Simulation summary

Formula; Space group; Case; Theory; Remark; Solution energy of Na under Zr-rich conditions, relative to bulk Na [eV]; Solution energy of Na under Si-rich conditions, relative to bulk Na [eV]
ZrSi2; Cmcm, No. 63; Na substitutional on Si, the lowest of the inequivalent sites, rich limits set by the pure elements or spontaneous vacancies, ignoring other compounds; RPBE on r²SCAN geometries; not checked against measurements; 1.08; 1.91